| crystal | symmetry | system | functional | remark | result |
|---|---|---|---|---|---|
| La3RhAl3Sn2 | P31m | Sb substituting for Sn, 1 in 6 | HSE | doubtful: it includes the strain energy of another functional's geometry | substitution energy -0.5 eV |
| Al<sub>4</sub>NiIr<sub>2</sub>Ru (110) | P4mm | 6.3 Å film | r²SCAN | - | surface energy 2.2 J/m2 |
| inverse trirutile WCr<sub>2</sub>O<sub>6</sub> (100) | - | 9.1 Å film | GGA-PBEsol | not the ground state | net moment 0.7 μB/atom |
| Ga<sub>3</sub>In<sub>3</sub>Se<sub>4</sub>Te<sub>2</sub> | Cm | two-dimensional (2D) nanosheet, 1 layer | HSE06@PBE | doubtful | ionization energy 5.9 eV |
| TaZrC<sub>2</sub> | P3m1 | - | HSEsol+SOC | - | density of states within about 0.4 eV of the Fermi level 0.212 states/eV per atom |
| Au4Ag3Bi | Pmma | - | r²SCAN | doubtful | density of states within about 0.4 eV of the Fermi level 0.263 states/eV per atom |
| Nb<sub>2</sub>TiAs | P1 | - | optB88-vdW | - | density of states within about 0.4 eV of the Fermi level 0.843 states/eV per atom |
| La<sub>8</sub>As<sub>4</sub>PSe<sub>3</sub> | R-3m | neutral vacancy on the As sublattice (VAs) (site 2 of 2), 32-atom cell | r²SCAN+SOC | - | density of states within about 0.4 eV of the Fermi level 0.427 states/eV per atom |
| TiHf<sub>3</sub>S<sub>4</sub>Se<sub>4</sub> | Pm | - | SevenNet-0+D3(BJ) (machine-learned potential) | - | bulk modulus 38 GPa |
| SnNiCu<sub>2</sub>O<sub>4</sub> | P2/m | neutral vacancy on the Ni sublattice (VNi), 32-atom cell, from the pure elements | r²SCAN+rVV10 | - | defect formation energy 2.7 eV |
| Al<sub>3</sub>Ag<sub>4</sub>Co | Pmm2 | substitutional Fe on the Co site (FeCo), 1 in 4 | GGA-PBEsol | - | density of states within about 0.4 eV of the Fermi level 0.470 states/eV per atom; spin polarisation near the Fermi level -18.17 %; net spin moment of the cell 3.225 μB; largest spin moment on one atom 2.286 μB |
| Ni<sub>2</sub>YSiP | I4mm | - | MACE-MPA-0 (machine-learned potential) | - | bulk modulus 130 GPa |